Simulation summary

At the r²SCAN+rVV10 level, ruthenium shows a near-Fermi-level density of states (DOS, window half-width ≈ 0.2 eV) of 0.745 states/eV per atom and an average Fermi velocity of 7.197 10⁵ m/s. At the PBE level, a (11-20) slab of hexagonal tungsten mononitride in P-6m2 (t_film = 5.7 Å) (remark: doubtful) shows a near-Fermi-level density of states (DOS, window half-width ≈ 0.2 eV) of 0.315 states/eV per atom. At the PBEsol level, a (100) slab of Ir2Pd in I4/mmm (t_film = 5.5 Å) shows a near-Fermi-level density of states (DOS, window half-width ≈ 0.2 eV) of 1.901 states/eV per atom. According to PBE, a (100) slab of PtNiGeSi in P21 (t_film = 9.7 Å) has a near-Fermi-level density of states (DOS, window half-width ≈ 0.2 eV) of 0.464 states/eV per atom.